Task: estimate the PBEsol result for Al substituting for Zn (Al_Zn) in ZnInSn (space group F-43m) (1 out of 8).
Answer: ΔE_sub 0.16 eV

Task: estimate the r²SCAN result for the (100) ScPd7As2 surface (space group I4/mmm) (t_film = 8.0 Å).
Answer: work function Φ 4.48 eV

Q: What does rev-vdW-DF2 give for S (sulfur) (space group C2/c)?
A: The harmonic average of the effective mass of holes over crystal directions is 0.404 mₑ, the shear modulus (VRH average) is 9.56 GPa and the polycrystalline Young's modulus (Hill) is 23.49 GPa.
As measured, S (Fddd) has a Young's modulus of 19.5 GPa. As measured, S (amorphous, glassy) has a shear modulus of 2.1 GPa (273 K).

Task: estimate the r²SCAN result for N substituting for S (N_S) (site 4 of 5) in Sn2Mo2S7Te (space group Cm) (1 out of 28).
Answer: D(E) averaged from about 0.4 eV below to about 0.4 eV above E_F 0.362 states/eV per atom

Task: estimate the PBEsol result for the (110) surface of CdSnSb2 (space group I-42d) (18.4 Å film) (remark: doubtful: the gap is so narrow that the bands may be crossed or inverted).
Answer: calculated band-gap energy 0.11 eV

Task: estimate the HSE06 result for the (110) Ba4Mg3Ag surface (space group P4/mmm) (t_film = 11.9 Å).
Answer: work function Φ 2.41 eV

Q: What does r²SCAN give for the (100) PtSn4 surface (space group P4/nbm) (t_film = 9.7 Å)?
A: The surface energy γ is 0.62 J m-2.

Task: estimate the LDA result for a neutral In vacancy (V_In) (site 4 of 5) in In5Al3Sb8 (space group Pm) (supercell size: 32 atoms, reference: pure elements) (remark: doubtful: it includes the strain energy of another functional's geometry).
Answer: E_f 2.60 eV

Task: estimate the r²SCAN result for the (10-10) CaPd4Ga2Al surface (space group R-3m) (t_film = 6.2 Å).
Answer: surface energy γ 1.30 J m-2

Task: estimate the r2SCAN+rVV10 result for the (100) Cd4FeOSe4 surface (space group I-4) (t_film = 4.5 Å) (remark: doubtful: the gap is so narrow that the bands may be crossed or inverted).
Answer: calculated band-gap energy 0.04 eV

Q: What does HSE12 give for a neutral Cl-on-Pb antisite in La2PbCl2 (space group P-3m1) (30-atom cell) (remark: doubtful: the moment doesn't fit the electron count, so bands are partly filled on this k-mesh)?
A: The calculated widest band gap in the vicinity of the Fermi level is 0.315 eV, the calculated E_LUMO − E_HOMO is 0.000 eV, the net magnetic moment of the simulation cell (spin only) is 1.5 μ_B and the maximum atom-resolved spin moment is 0.114 μ_B.

Q: What does LDA give for MoN (molybdenum mononitride) (space group P63/mmc)?
A: The D(E) averaged from about 0.4 eV below to about 0.4 eV above E_F is 0.396 states/eV per atom.

Q: What does PBEsol give for Ca5Ag2Cd (space group Fmmm)?
A: The D(E) averaged from about 0.4 eV below to about 0.4 eV above E_F is 0.716 states/eV per atom.

Task: estimate the MS1 result for Pt substituting for In in InNbO4 (space group P2/c) (1 in 8) (remark: doubtful).
Answer: calculated widest band gap in the vicinity of the Fermi level 1.480 eV

Task: estimate the PET-OMAD-S (machine-learned potential) result for Zr substituting for La in LaCoIn5 (space group P4/mmm) (1 in 4).
Answer: ΔE_sub 0.92 eV

Q: What does r²SCAN give for Se substituting for C (Se_C) in Ti2GaC MAX phase (1 out of 8)?
A: The ΔE_sub is 2.23 eV.